At the r²SCAN level, Hf3NbC4 [Pm-3m] shows a cell volume per atom of 12 A^3/atom.

According to MACE-MPA-0 (machine-learned potential), NaSn<sub>3</sub> [Pm-3m] has a cell volume per atom of 27 A^3/atom.